DFT results

We ran r2SCAN+rVV10 on ZrCl4 on the α-cristobalite SiO2(101) facet with 4.9 Si–CH3 moieties per nm² (molecular adsorption, coverage 0.61 nm⁻²) and found that its closest nonbonded contact between adsorbate Zr and surface H is 2.84 Å and its largest Zr-Cl bond length change, adsorbed minus free molecule is 0.012 Å.